1. LiPZr2O6 in P4/mmm, no. 123: PBE mean atomic volume 13.8 Å^3/atom
2. Li2TaNbO6 in R-3, -4.5% biaxial strain in the (11-20) plane: PBE0@PBE theoretical bandgap energy 5.31 eV
3. MgZnO2 in P3m1, +2.4% biaxial strain in the (0001) plane, other dimensions held: RPBE (remark: without LO-TO splitting) highest optical phonon frequency at Γ 480 1/cm
4. W4FeNiB4 in C2/m, +1.5% biaxial strain in the (100) plane: PBEsol mean atomic volume 10.4 Å^3/atom
5. ordered K0.5Rb0.5YCdAs2 in Cm, no. 8, (001)-plane biaxial strain: +3%, cell clamped out of plane: PBEsol theoretical bandgap energy 0.55 eV
6. Mo3VS8 in Pmm2, no. 25: r2SCAN electronic density of states near the Fermi level (within about 0.4 eV) 0.229 states/eV per atom
7. Ca2MgPbGe2 in P-4m2, no. 115, P-4m2-type order, 33% pairs of dissimilar atoms: r2SCAN+SOC electronic density of states near the Fermi level (within about 0.4 eV) 0.247 states/eV per atom
8. 3R beta-CuCNS: PBEsol electron effective mass m* 1.37 m_e
9. Al2NCl in Pmn21: HSE06@PBE theoretical direct band gap 1.485 eV
10. SnSi3C4 in Amm2, +1.6% uniaxial strain along [100]: PBE electron effective mass m* 0.30 m_e
11. Ca3Ga2O5Cl2 in I4/mmm, no. 139, ε_[110] = -1%, uniaxial: PBE+D3(BJ) mean atomic volume 14.1 Å^3/atom
12. CuGaO2 in Cmc2_1, no. 36, under 7.5 GPa: PBEsol lattice parameter a 3.095 angstrom, unit-cell parameter b 5.853 angstrom, unit-cell edge length c 9.522 angstrom, density ρ 6.364 g/cm³, average distance from each atom to its closest neighbor 1.856 angstrom, shortest bond length from O to its first coordination sphere 1.818 angstrom; vs lab value: CuGaO2 (R-3m) at ambient pressure: density = 6.034 g/cm³ (X-ray)
13. ordered InTe0.5Se0.25S0.25 in Cm, no. 8: PET-OMAD-S+D3(BJ) (machine-learned potential) E_form -0.34 eV/atom
14. LaB6 in Pm-3m, no. 221, ε_[001] = +1.5%, uniaxial: r2SCAN density ρ 4.662 g/cm³, average distance from each atom to its closest neighbor 1.868 angstrom, shortest bond length from La to its first coordination sphere 3.054 angstrom, first-shell La bond distance (max.) 3.072 angstrom, average Poisson strain -0.060 %; vs lab value: unstrained LaB6 (cubic, CsCl type, Pm-3m): density = 4.72 g/cm³
15. GeSi5C6 in P31m, no. 157, ε_biax = +1% in the (10-10) plane: PBE electron effective mass m* 0.37 m_e
16. 15R-SiC, ε_biax = +2.4% in the (0001) plane: revTPSS electron effective mass m* 0.33 m_e; vs lab value: unstrained SiC (15R, R3m): electron mass = 1 m_e